DFT results

amorphous In-Ga-Zn-O (In:Ga:Zn = 1:1:4), Zn atom (bonded to 5 O; to 4 O without the defect; 2.63 Å from the defect) at interstitial H (charge +1; as a hydroxyl; nearest metals Ga at 2.5 Å, Zn at 2.5 Å, Zn at 2.5 Å, Zn at 2.6 Å and Zn at 2.9 Å) by r2SCAN meta-GGA (remark: not checked against measurements; a learned potential made the glass; without the cell's charged background, about 0.2 eV higher per unit of positive charge; with the core hole its sign may differ) -> ΔE$_{B}$(Zn 1s, initial state) with respect to the pristine-film Zn average -0.09 eV, Zn 1s BE shift (initial state only, same atom, defective minus pristine) 0.12 eV
phosphosilicate glass with one P to eight Si (modelled as Si32P4O74), one Kr atom, at one cell's lowest site, centred 3.02 Å from the nearest atom of the undisturbed glass, closest contact Kr to O 3.21 Å by r2SCAN on r2SCAN+rVV10 geometries (remark: not checked against measurements; the glass is a bond-switching model) -> solution energy E$_{sol}$ (gas-phase reference, negative = bound) 0.04 eV
TiSi2 (Fddd), randomly placed Si vacancies, 6.2 per 100 lattice sites, or 9% of the Si sites, atoms at rest, averaged over directions by PBEsol + Kubo-Greenwood (remark: not checked against measurements) -> residual resistivity ρ$_{0}$ 109 μΩ cm, residual electrical resistivity normalized by defect concentration 18 μΩ cm per % of sites
gas-phase reaction Fe(C6H6)(C4H6) → Fe(C4H6) + C6H6, C4H6: butadiene by a collision-limit estimate on ωB97M-V//PBE0-D3(BJ) (remark: not checked against measurements; unsure, as CCSD(T) disagrees) -> log10(k∞,max/s⁻¹) at 200 °C 2.0, log10(k∞,max/s⁻¹) at 300 °C 5.2, log10(k∞,max/s⁻¹) at 400 °C 7.4
a-InGaZnO$_{4}$ at a low density of 5.24 g/cm³, O atom (neighbours Ga at 1.86 Å (which has 4 O), Zn at 1.95 Å (4 O), In at 2.11 Å (5 O)), sample 1, generated by quenching, no defect introduced by r2SCAN meta-GGA (remark: not checked against measurements; a learned potential made the glass) -> ΔE$_{B}$(O 1s, initial state) with respect to the pristine-film O average -0.18 eV
AlN(0001) with 3/4 ML NH$_{2}$ and 1/4 ML NH$_{3}$ on the top-layer Al atoms, reaction NH2* + EtOH → OEt* + NH3 (EtOH = ethanol), 1.00 nm² supercell, gas pressure 10 Pa by transition-state theory on r2SCAN+rVV10 (remark: this method missed its lab check on sticking probabilities; an unconfirmed saddle; the polar slab has an unscreened field; with estimated vibrations) -> k$_{B}$ T² d ln k/dT for the reaction from the adsorbed state at 250 °C 2.80 eV, log10(A / s⁻¹) for the reaction from the adsorbed state at 250 °C 12.9, lg(k/s⁻¹) for the reaction starting from the adsorbed state, 250 °C -14.1, log10 of the reaction probability at 250 °C -29.3
amorphous indium-gallium oxide (2:1 In:Ga), In atom (with a share of the trapped electrons; neighbours O at 2.08, 2.13, 2.19, 2.29 and 2.42 Å; nearest metal In at 3.03 Å; 2.13 Å from the defect) at an O vacancy (charge 0; the missing O was bonded to 4 In; nearest metals In at 1.9 Å, In at 2.1 Å, In at 2.2 Å, In at 2.6 Å and In at 3.6 Å) by LAK ΔSCF on r2SCAN geometries (remark: not checked against measurements; a learned potential made the glass; it may ionize in a larger cell) -> In 3d chemical shift in binding energy, referenced to the average of all In sites in the defect-free film -0.48 eV
MoP (P-6m2), free-standing 0.58 nm diameter [2-1-10] nanowire, 6 atoms per repeat, as Mo3P3 by r2SCAN meta-GGA (remark: magnetic here, unlike the bulk, perhaps spuriously) -> mean bond-length relaxation (d$_{relaxed}$ − d$_{ideal}$)/d$_{ideal}$ from the ideal cut 0.5 %, maximum transverse internuclear separation d$_{max}$ in the wire 4.8 angstrom
gas-phase ligand-exchange intermediate (reactants HfCl$_{4}$ + AlH$_{3}$, products HfHCl$_{3}$ + AlH$_{2}$Cl), spin singlet, original and newly formed bonds coexisting by ωB97M-V//ωB97X-D3(BJ) (remark: not checked against measurements) -> ΔH(298 K) relative to separated reactants -100.5 kJ/mol
atomic nitrogen overlayer on the iridium (211) surface, slab area 1.09 × 10⁻¹⁴ cm² per cell by optB88-vdW//rev-vdW-DF2 (remark: the surface itself rearranges) -> ΔE$_{f}$ per adsorbate at 11.0 nm^-2 vs. N$_{2}$(g), mean 0.28 eV, ΔE$_{f}$ per adsorbate at 13.7 nm^-2 vs. N$_{2}$(g), mean 0.54 eV, ΔE$_{f}$ per adsorbate at 16.4 nm^-2 vs. N$_{2}$(g), mean 0.77 eV, ΔE$_{f}$ per adsorbate at 17.4 nm^-2 vs. N$_{2}$(g), mean 0.84 eV
the reaction Co(EtCp)* → Co* + (EtCp)* on Si-terminated CoSi2(111) by rev-vdW-DF2 (remark: this method puts whole depositions too far uphill) -> reaction energy E$_{rxn}$, non-interacting separate adsorbates 1.07 eV
amorphous In-Ga-Zn-O (In:Ga:Zn = 3:1:1), O atom (bonded to 1 In, 1 Ga and 2 Zn; 2.92 Å from the defect) at an O vacancy holding two H (charge +2; as one H on metal and a hydroxyl; the missing O was bonded to 3 In; nearest metals In at 1.8 Å, In at 2.5 Å, In at 2.7 Å, Zn at 3.3 Å and In at 3.5 Å) by HSE06 on r2SCAN geometries (remark: such values missed their lab check; a learned potential made the glass) -> ¹⁷O quadrupolar coupling constant C_Q -3.34 MHz
O vacancy with added N near the amorphous HfO$_{2}$/amorphous In$_{2}$O$_{3}$ interface, in the amorphous HfO$_{2}$, 5.4 Å away from interface 1 by HSE06 hybrid DFT (remark: one site in one model; one charge is only metastable; includes a wider rearrangement of the stack; this method missed its lab check) -> ε(+1/0) − E$_{VBM}$, a-In$_{2}$O$_{3}$ 2.55 eV
gas-phase reaction Al(dmap)Cl2 → AlCl2 + dmap, dmap: 1-dimethylamino-2-propoxide by optB88-vdW//PBE0-D3(BJ) (remark: not checked against measurements) -> enthalpy change for the reaction at 298 K 527.1 kJ/mol
amorphous In-Ga-Zn-O (In:Ga:Zn = 10:1:1), O atom (bonded to 2 In and 2 Zn; 3.27 Å from the defect) at interstitial H (charge -1; as H on metal; nearest metals In at 1.7 Å, In at 2.2 Å, Zn at 2.3 Å, Zn at 3.4 Å and In at 3.5 Å) by r2SCAN meta-GGA (remark: not checked against measurements; a learned potential made the glass; usually not the lowest form at this charge; includes a lasting rearrangement of the glass; without the cell's charged background, about 0.2 eV higher per unit of positive charge; with the core hole its sign may differ) -> ΔE$_{B}$(O 1s, initial state) with respect to the pristine-film O average 0.34 eV, O 1s BE shift (initial state only, same atom, defective minus pristine) 0.16 eV
hydroxylated α-cristobalite SiO$_{2}$(101) with 4.9 single silanols per nm², etch step (*O)3Si(OH) + H2O(g) + H2O(g) → (*O)2Si(OH)2 + *OH + H2O(g) (H2O breaking the Si-O back bond, with a second H2O as the proton's relay), periodic surface cell, 1.63 nm² in area by ωB97M-V//r2SCAN+rVV10 (remark: r2SCAN+rVV10 missed its lab check on barriers; a higher saddle may lie on the way) -> activation barrier relative to the adsorbed state 1.79 eV, transition-state energy relative to the separated reactants 0.42 eV, reverse barrier from the adsorbed products 0.42 eV
the reaction 2 Ir(CH2CHCH2)(CO)3(g) + 9 Al(CH3)3(g) → Ir2Al9(s) + 33/2 C2H2(g) + 6 CO(g) + 29 H2(g) by optB88-vdW//rev-vdW-DF2 (remark: this method missed its lab check, putting depositions too far uphill) -> electronic energy change of the reaction, ΔE 47.60 eV, ΔG at 200 °C with each gas at 1 bar 18.79 eV, ΔG at 300 °C with each gas at 1 bar 14.05 eV, ΔG at 400 °C with each gas at 1 bar 9.25 eV
bare Cu(111), reaction Hhfac → C5HF6O2* + H* (by C-H scission; Hhfac = hexafluoroacetylacetone (enol)), 0.88 nm² cell by optB88-vdW//r2SCAN+rVV10 (remark: r2SCAN+rVV10 missed its lab check on barriers) -> activation energy from the adsorbed state 1.34 eV, transition-state energy relative to the separated reactants 1.08 eV
surface reaction Al(CH$_{3}$)$_{2}$Cl* + CoCl$_{2}$* ⟶ Al(CH$_{3}$)$_{2}$Cl$_{2}$* + CoCl* on the Al/Co-terminated CoAl(110) slab by harmonic transition-state theory on rev-vdW-DF2 (remark: this method missed its lab check on barriers; a bond is so stretched that an adsorbate may be little more than its pieces; a pose with a barely broken bond is lower; the program warned about an electronic state; close to its periodic image, so may depend on the cell's size; only an estimate, as no saddle converged) -> log10 of the reverse reaction rate per site in s⁻¹ at unit coverages and 300 °C 4.1
tetragonal BaTiO3 (P4mm), Ru on Ba's site, with the pure elements as reservoirs by HSE06 hybrid DFT (remark: the perfect host is probably unstable at 0 K; a hybrid suits this metal reservoir poorly; not checked against measurements) -> midgap formation energy 6.38 eV, most stable charge state with the Fermi level at midgap 2 e, formation energy in the +5 charge state with the Fermi level at the valence band maximum -0.08 eV, formation energy in the +4 charge state with the Fermi level at the valence band maximum 0.54 eV, formation energy in the +2 charge state with the Fermi level at the valence band maximum 3.02 eV, formation energy in the +1 charge state with the Fermi level at the valence band maximum 4.91 eV
amorphous Si$_{3}$N$_{4}$ with surface densities of 4.3 NH$_{2}$ and 4.3 NH per nm², reaction N-[C4H8O]* + Hf(NEtMe)4 → N-Hf(NEtMe)3* + [C4H8O]NEtMe* (Hf(NEtMe)4 = tetrakis(ethylmethylamido)hafnium) at a full inhibitor layer of butanal (bound by butanal → C4H8O*; 0.9 per nm²), 1.16 nm² of surface per supercell by rev-vdW-DF2//r2SCAN+rVV10 (remark: not checked against measurements; its edge-sharing tetrahedra may be unusually reactive; one patch of a glass that a learned potential made; the slab has a lower form) -> final-state energy with products adsorbed, relative to reactants at infinite separation 0.05 eV
bare Cu(111) versus amorphous SiO2 with 4.1 OH per nm², initial uptake of bis(cyclopentadienyl)dimethylhafnium with no inhibitor, precursor at 10 Pa by transition-state theory on optB88-vdW//r2SCAN+rVV10 (no better than guessing on published processes) (remark: r2SCAN+rVV10 missed its lab check on sticking probabilities; first steps on ideal surfaces, not a film's selectivity; one patch of a glass that a learned potential made; the limits are for a further step that takes 1 s or no time; the slab has a lower form; this approach missed its lab check on selectivity; uptake on Cu(111) may be too high) -> lower bound on the orders of magnitude by which uptake is faster on Cu(111) than on SiO$_{2}$ at 150 °C -11.8, lower bound on the orders of magnitude by which uptake is faster on Cu(111) than on SiO$_{2}$ at 250 °C -10.9, lower bound on the orders of magnitude by which uptake is faster on Cu(111) than on SiO$_{2}$ at 350 °C -10.1, upper limit of log10 of the uptake rate on Cu(111) over that on SiO$_{2}$ at 150 °C -6.1, upper limit of log10 of the uptake rate on Cu(111) over that on SiO$_{2}$ at 250 °C -6.1, upper limit of log10 of the uptake rate on Cu(111) over that on SiO$_{2}$ at 350 °C -6.0
interstitial H near the interface of nitrided SiO2 on the polar faces of 4H-SiC, 4.9 Å into the 4H-SiC from interface 1, the Si face, (0001), of 4H-SiC against nitrided SiO2, bonded to 1 C + 1 Si at charge +1, bonded to 2 Si at charge -1 by r2SCAN meta-GGA (remark: one site in one model; a metastable level in HSE06; its depth differs with its charge; the same calculation in HSE06 missed its lab check) -> ε(0/-1) − E$_{VBM}$, 4H-SiC 0.87 eV
commensurately strained Al$_{0.25}$Ga$_{0.75}$N on (0001) GaN, N atom (bonded to 1 Al at 1.90 Å and 3 Ga at 1.95 Å; 0.9 Å into the GaN from the interface at the N face (000-1) of GaN) in a stack by r2SCAN ΔSCF on HSE06 geometries (remark: atoms' shifts narrowly missed their lab check; one small model of the interface; the alloy is an ordered stand-in) -> N 1s core-level shift with respect to the mean binding energy in the GaN interior -0.11 eV
hydroxylated α-Al$_{2}$O$_{3}$(0001) (15.3 bridging OH/nm²), Hf atom (bonded to 4 O, and to 3 O of the surface) of intact adsorbed Hf(OMe)4, adsorption density 0.73 nm⁻² by r2SCAN on r2SCAN+rVV10 geometries -> Bader charge on Hf in the ground state 2.63 e, atoms-in-molecules (AIM) charge on Hf with the core vacancy present and its charge counted 2.75 e, Bader electrons gained by the adsorbate upon core-hole creation (overestimates the charge transfer) 0.23
entrance-channel complex of the gas-phase RhCl(CO) + SiH$_{2}$Cl$_{2}$ → Rh(SiH$_{2}$Cl)Cl$_{2}$(CO) oxidative addition, triplet state by PBE0-D3(BJ)//ωB97X-D3(BJ) (remark: not checked against measurements) -> ΔH(298 K) relative to separated reactants -38.4 kJ/mol
P21/c ZrO$_{2}$ with 3.12% of the cations replaced by Ca, charge-balanced by O vacancies at 1.56% site concentration, -2% biaxial strain relative to the polar phase's (001) plane, lowest-energy orientation for this phase, one Zr$_{31}$CaO$_{63}$ SQS cell by r2SCAN+rVV10 -> effective coordination of Ca atoms 5.8, mean bond length at Ca sites 2.254 angstrom, effective coordination of Zr atoms 6.6, mean bond length at Zr sites 2.120 angstrom, effective coordination of O atoms 3.4, mean bond length at O sites 2.122 angstrom
hafnon (HfO$_{4}$Si), H$_\text{i}$–H$_\text{i}$, in the q = -2 charge state by r2SCAN meta-GGA -> O Bader charge (mean of 2 atoms, 3.1 Å from defect centre) -1.45 e, O Bader charge (mean of 2 atoms, 3.2 Å from defect centre) -1.47 e, q$_{Bader}$(Hf) for one atom 3.3 Å from the defect center 2.71 e
unsupported 5-cation-layer (111) slab cleaved from ferroelectric o-ZrO$_{2}$ (Pca21), c-axis polarization, 1×2 surface periodicity, positive face gaining and negative face losing 1 O²⁻ per 92 Å² by r2SCAN+rVV10 (remark: the same calculation in HSE06 missed its lab check; the k-mesh can miss a band edge) -> depth of the bulk valence band maximum below the vacuum level of the positive polar face 7.38 eV, E$_{vac}$ − E$_{VBM}$(bulk) at the negative polar surface 7.09 eV
CH$_{2}$CH(ads) → C$_{2}$H$_{2}$(ads) + H(ads) on the Ru(0001) surface by RPBE//rev-vdW-DF2 -> E$_{TS}$ − E$_{IS}$, with the adsorbed reactant as initial state 0.43 eV
dissociation of adsorbed SiCH2CHCH2 into adsorbed CH2CHCH2 and Si on Ni/Si-terminated NiSi(111) by r2SCAN+rVV10//rev-vdW-DF2 (remark: the same calculation in rev-vdW-DF2 missed its lab check; a pose that displaces a surface atom is lower) -> E$_{TS}$ − E$_{IS}$, with the adsorbed reactant as initial state 0.33 eV
Al_Ti in TiSi(210) (Si/Ti-terminated, site depth 0.4 Å), axes b < c < a by rev-vdW-DF2 -> Al height above the topmost atoms of the clean surface -0.48 angstrom, Al displacement from the ideal lattice site 0.10 angstrom, nearest-neighbor Al–Si distance 2.50 angstrom, nearest-neighbor Al–Ti distance 2.96 angstrom, Al Bader charge 1.48 e, largest host-lattice atomic displacement u$_{max}$ 0.09 angstrom